Ru(10-10) with a terrace Br coverage of 1.1 nm⁻², etch step *Ru + *Br → RuBr(g) (the Ru is an adatom, and takes Br from the terrace), periodic surface cell, 0.92 nm² in area by r²SCAN+rVV10 (remark: not checked against measurements; another form of the site takes a further ligand with no barrier; r2SCAN+rVV10's magnetism here may be an artefact; the open-shell product is less sure) => reaction energy including product desorption 6.30 eV
planar-constrained layered-hexagonal Al<sub>0.67</sub>Sc<sub>0.33</sub>N:As (As on 2.08% of anion sites), zero stress, one Al<sub>32</sub>Sc<sub>16</sub>N<sub>47</sub>As special quasirandom structure (SQS) by LDA (remark: not checked against measurements) => cell length a 3.418 Å, cell parameter c 4.290 Å
Si<sub>0.5</sub>Ge<sub>0.5</sub>(100)-(2×1) with one Cl per dimer atom, etch step Cl(g) → Cl (on the site's own Ge), with none of the surface's bonds parted, though Ge-Ge is stretched to 3.0 Å (the first reaction of Cl• near the Ge-Si dimer bond of (*Ge)2(*SiCl)GeCl), one Ge whose initial neighbour distances are Cl 2.16, Ge 2.44, Ge 2.45, Si 2.47 Å, in a 1.22 nm² cell by HSE06-D3(BJ)//r²SCAN+rVV10 (remark: this method missed its lab check on barriers; another bond may react more easily; its electronic state is in doubt; one random arrangement of the alloy; semilocal DFT tends to lower or remove radicals' barriers; the etchant has already bound at the start; the saddle may be that of another motion; without the halogen atom's spin-orbit coupling) => TS energy relative to separated reactants -0.95 eV
bare Ta(110), C atom (in C5H5; bonded to H and 2 C, and to Ta of the surface) of the adsorbed product of the step RuCp2 → Ru(C5H5)* + C5H5*, coverage 0.81 per nm² by r²SCAN on r²SCAN+rVV10 geometries (remark: the product may have lower forms) => Q<sub>Bader</sub> of C (ground state) -0.24 e, net Bader charge of the core-ionized carbon atom, core-hole charge included -1.26 e, number of electrons gained by the adsorbate on core-hole formation from Bader analysis, which overestimates the charge transfer 0.90
the reaction Sc(acac)3* → Sc(CH3C(O)CHC(CH2)O)(acac)2* + H* on Al/Sc-terminated Al3Sc(111) precovered with 15.3 Al per nm², 2.03 nm² cell, acac: acetylacetonate by RPBE//rev-vdW-DF2 (remark: the surface itself rearranges; an adsorbed state may be short-lived; the layer rearranges into a higher form than its reference, and a lower one may exist; the reactant is unbound in this method, so this means little) => energy barrier for the surface reaction from the adsorbed initial state 1.44 eV
orthorhombic zirconium monosilicide (space group Cmcm), complex formed by a vacant Zr site and a C interstitial by r2SCAN => relaxation volume V<sub>rel</sub> calculated with a supercell of 192 lattice sites -0.1 Å3, distance from the point-defect atom to the closest silicon atom 1.97 Å, d(C–vac) 1.81 Å, QTAIM charge of the C defect atom -2.15 e
trigonal diniobium nitride (space group P-31m), Ir interstitial by RPBE on r²SCAN geometries (remark: not checked against measurements; a lower, disordered structure isn't counted) => Ir defect formation energy (reference: elemental bulk Ir) 5.74 eV
(0001)-cut slab of B4 (wurtzite, P63mc) ZnO with 7 cationic layers and vacuum on both sides, 2×2 cell, with 2 × (OH⁻ added on the positive face and H⁺ added on the negative face), doped with 1 Ga for Zn and 1 N for O per 36 Å² cell, dopants in the outermost cation layer at the polarization's negative face by one-shot HSE06 on r²SCAN+rVV10 orbitals and geometries (remark: not checked against measurements) => solution energy (taking up β-Ga2O3 and NH3 and giving off wurtzite ZnO and H2O) -0.008 eV per Ga
the gas-phase dissociation HfCl3(NH3)⁻ → HfCl2(NH3)⁻ (as loosely held pieces) + Cl by ωB97M-V//ωB97X-D3(BJ) (remark: not checked against measurements) => ΔE of dissociation at 0 K 5.57 eV
interstitial O near the Al<sub>2</sub>O<sub>3</sub>/GaN(0001) interface, GaN(0001) Ga-face/amorphous Al<sub>2</sub>O<sub>3</sub>, interface 1, 3.8 Å into the Al<sub>2</sub>O<sub>3</sub>, bonds to 2 Al + 1 O (q = 0), to 3 Al (q = -2) by HSE06 (remark: one site in one model; a metastable level; this method missed its lab check; includes rebonding) => configuration-coordinate difference ΔQ between the 0 and -1 charge states 6.4 amu^½ Å
amorphous InGaZnO4 with 6.9 OH per nm², band of the antisymmetric C-H stretch of CH3 bonded to C (6 modes per cell) at the reacting site after the step O-H* + Si(OEt)4 → O-Si(OEt)3* + EtOH, 1.2 nm² cell by rev-vdW-DF2 (remark: not checked against measurements; one small patch, and a learned potential made the glass; the product may have lower forms) => absolute IR intensity A per cell (E-field perpendicular to the surface) 41 km/mol
pristine GaN (10-10) facet, surface N atom (bonded to 3 Ga, and to Si of the adsorbate; 0.1 Å above the adsorbate-free surface's top heavy atom) beside reacted SiH2I2 (split into H2ISi (on Ga and N) and I (on Ga)), coverage 1.01 × 10¹⁴ cm⁻² by HSE06 ΔSCF on r²SCAN+rVV10 geometries (remark: its lab check passed, but had no case like this; other products may be lower) => N 1s BE (vs. E<sub>vac</sub> of the adsorbate-free surface, one-point calibration to experiment) 402.64 eV, N 1s CLS relative to the substrate component 0.85 eV
an O vacancy near the interface of GeO2 on Ge(001), 5.1 Å into the amorphous GeO2 from interface 2, total charge 0, reaction: Ge-Ge + a free H atom → Ge• + H-Ge, or a bridge of H by r²SCAN+rVV10 (remark: one path at one site in one model; the start was held apart, and is no minimum; may include a change elsewhere in the stack; not checked against measurements) => E<sub>FS</sub> − E<sub>IS</sub> -2.15 eV
intermediate in the aqueous cleavage of the Si-Ge bond of SiH<sub>3</sub>-GeH<sub>3</sub> (a cluster model of SiGe) by water (helped by H<sub>3</sub>PO<sub>4</sub>), 3 further explicit waters, etchant at 1 mol/L, direct path with no adduct; at this point: with the bond broken and a new group on the center by ωB97M-V/SMD//B3LYP-D4 => q<sub>IAO</sub>(central Si) 1.01 e, intrinsic atomic orbital (IAO) charge of the departing germanium -0.32 e, Si-O Wiberg bond order (new bond) 0.71
pristine TiN (100) facet, O atom (in C11H10Co2O5; bonded to C, and to Ti of the surface; O-C 1.21 Å, O-surface Ti 2.08 Å) of the adsorbed product of the step CCTBA → CO* + C11H10Co2O5* (CCTBA dissociates at its Co-C bond), coverage 0.86 × 10¹⁴ cm⁻² by r²SCAN+rVV10 (remark: the product may have lower forms) => z − z(top heavy atom of the adsorbate-free surface) 2.0 Å
tetragonal hafnium orthosilicate (space group I4<sub>1</sub>/amd), complex formed by a vacant Hf site and antisite Si on the Hf sublattice, charge -1, spin 1/2, about C1 symmetry, nucleus: Si with 4 O at 1.59 to 1.67 Å, part of the defect, 3.94 Å from the atom with the most spin by HSE06 => spin density integrated over the atom's Voronoi cell 0.000 electrons
hydroxylated HfO<sub>2</sub>(001) of the monoclinic phase, with 7.6 bridging OH groups per nm², reaction O-H* + (O)2SiCl2* → (O)3SiCl* + HCl (later ligand exchange; following O-H* + SiCl4 → O-SiCl3* + HCl and then O-H* + O-SiCl3* → (O)2SiCl2* + HCl; the grafted Si is bonded to three O of the surface), simulation box cross-sectional area: 1.06 nm2 by r²SCAN+rVV10 => zero-point correction to the reaction energy to the separated products -0.13 eV
c-silicon, complex formed by a Te substitutional and a B substitutional, charge 0, spin 1/2, about Cs symmetry, nucleus: Si with 3 Si at 2.34 Å and 1 Te at 2.64 Å, 4.21 Å from the atom with the most spin by PBEsol on HSE06 geometries (remark: the cell is far too small for this state; sensitive to the k-mesh; the isotropic part lacks core polarization) => isotropic hyperfine interaction with the ²⁹Si nucleus -4.60 MHz, anisotropic HF interaction constant b for ²⁹Si (defined by A∥ = a + 2b) -5.92 MHz
Ta2N (space group P-31m), Mo migration by the interstitial mechanism by optB86b-vdW on r²SCAN geometries (remark: not checked against measurements) => E<sub>m</sub> in the (001) plane 1.86 eV, E<sub>m</sub> (3D) 2.06 eV
tetragonal ordered In<sub>0.5</sub>Al<sub>0.5</sub>P (space group P-4m2), Fe replacing Al by r²SCAN with HSE06 band edges (remark: a charge may not be stable; this method missed its lab check) => minimum stable charge state -2 e
In-Zn-O in the amorphous phase (In:Zn at. ratio 2:1), O atom (bonded to 3 In and 1 Zn at 2.05 to 2.26 Å), pristine structure from quench run 7 by HSE06 on r²SCAN geometries (remark: such values missed their lab check; a learned potential made the glass) => ¹⁷O QCC (C_Q) 3.71 MHz
In<sub>2</sub>O<sub>3</sub> in the amorphous phase, O atom (bonded to 4 In; 2.78 Å from the defect) at an O vacancy holding one H (charge +1; as H on metal; the missing O was bonded to 4 In; nearest metals In at 2.3 Å, In at 2.4 Å, In at 2.5 Å, In at 2.6 Å and In at 3.5 Å) by r2SCAN (remark: not checked against measurements; a learned potential made the glass; without the cell's charged background, about 0.2 eV higher per unit of positive charge; with the core hole its sign may differ) => O 1s XPS binding energy shift (initial-state approximation) referenced to the mean of all O sites in the defect-free film 0.30 eV, initial-state O 1s core-level shift (CLS) from the same atom's binding energy in the pristine structure 0.04 eV
SrTiO<sub>3</sub> glass, reaction Ti-O + H2 → Ti-H + H-O of one molecule with one Ti-O bond, one scissile bond (1.79 Å, chosen for a low TS), attacked Ti center bound to 5 O, leaving-group O to 1 Ti and 3 Sr at 108°, 119° and 131° to the scissile bond by PBE0-D3(BJ) on r²SCAN+rVV10 geometries (remark: a learned potential made the glass) => calculated gamma-point energy gap of the simulation cell before exposure to the molecule 5.50 eV, calculated band gap E<sub>g</sub> of the simulation cell (Γ point, pre-reactive complex) 5.36 eV
clean (010)-oriented NiSi surface (Pnma convention, b shorter than a and c), Cl atom (bonded to Si) of intact adsorbed SiCl2, coverage 0.89 × 10¹⁴ cm⁻² by PBEsol ΔSCF on r²SCAN+rVV10 geometries (remark: not checked against measurements; the thin slab distorts; the surface is metastable, as it has a lower form; at best metastable, as a reacted form is lower) => ΔBE(Cl 2p3/2) vs. Cl bonded to Si in SiCl<sub>2</sub>(g) (adsorbate-free surface work function Φ added) -2.28 eV